DFT results

Ni3GeTe2, sheet, two layers, turned 180°, Te over Ge
functional: PBEsol+DMFT
largest lasting moment of a d shell in the paramagnet: 0.079 μB
largest instantaneous moment of a d shell: 0.991 μB
mass enhancement of the quasiparticles: 1.248

GaPd4ZnZr2 (space group P-6m2, No. 187), 2 + 2 superlattice
functional: PET-OMAD-S (machine-learned potential)
shear modulus (Hill average): 44.55 GPa
Young's modulus (Hill average): 121.3 GPa
Poisson's ratio (Hill average): 0.362
longitudinal speed of sound in a polycrystal: 4.710 km/s
transverse speed of sound in a polycrystal: 2.193 km/s
elastic Debye temperature: 287.9 K

AgPdRhZr (space group Pmmm, No. 47)
functional: PET-OMAD-S (machine-learned potential)
volume: 15.9 Å³ per atom

TbYCuInC (space group Pmmm), 1 + 1 superlattice
functional: DFT-PBEsol
volume: 19.0 Å³ per atom

AsMgPSn (space group Cc, No. 9)
functional: DFT-HSE06
hole mass (harmonic mean over directions): 0.259 m_e

BC2Mo2 (space group Imm2, No. 44)
functional: DFT-r2SCAN
density: 8.092 g/cm³
mean distance to the nearest neighbour: 1.879 Å
lattice constant a: 2.850 Å
lattice constant b: 3.252 Å
lattice constant c: 10.04 Å
mean distance from Mo to its 8 nearest neighbours: 2.309 Å

Al2CoFe3In2 (space group P4mm, No. 99), 2 + 2 superlattice
functional: DFT-PBEsol
density of states within about 0.4 eV of the Fermi level: 1.008 states/eV per atom
spin polarisation near the Fermi level: -51.22 %
largest spin moment on one atom: 2.277 μB

FeNi2W (space group P4/mmm, No. 123)
functional: DFT-HSE06
volume: 11.4 Å³ per atom

AuBa2Pt2Sr2Zn (space group P3m1, No. 156), 4 + 4 superlattice
functional: DFT-r2SCAN
volume: 37.0 Å³ per atom

LuOBr, sheet, two layers, turned 180°, Br over O
functional: r²SCAN+D4
ionization potential: 7.43 eV

CCuNSe (space group R3m, No. 160)
functional: RS-DDH
calculated band gap: 3.64 eV

PbGe5 (space group P21/m)
functional: DFT-r2SCAN
mean distance from Ge to its 4 nearest neighbours: 2.531 Å

AlCr2Fe (space group Immm, No. 71)
functional: SevenNet-0 (machine-learned potential)
bulk modulus: 193 GPa

FeNi2 (space group P-3m1, No. 164)
functional: PBEsol+DMFT
largest lasting moment of a d shell in the paramagnet: 1.896 μB
largest instantaneous moment of a d shell: 2.417 μB

AsGe2P (space group Amm2, No. 38), 1 + 1 superlattice
functional: DFT-r2SCAN
formation energy: 0.10 eV per atom

Al3CoRh2 (space group Cmmm, No. 65)
functional: DFT-PBEsol
formation energy: -0.90 eV per atom